Computed values

crystal; space group; functional; result
Fr2RaZn3F12; R-3m; HSE; "largest absolute integrated magnetization in any Zn atomic sphere 0.21 μ_B; largest absolute integrated magnetization in any F atomic sphere 0.15 μ_B"
PtRhO4; I41md; HSE; "largest absolute integrated magnetization in any Rh atomic sphere 0.45 μ_B; largest absolute integrated magnetization in any O atomic sphere 0.16 μ_B"
MgTaF6; C2/m, no. 12; HSE; largest absolute integrated magnetization in any Ta atomic sphere 0.41 μ_B
MnSe3O9; Cc, no. 9; HSE; largest absolute integrated magnetization in any Mn atomic sphere 4.26 μ_B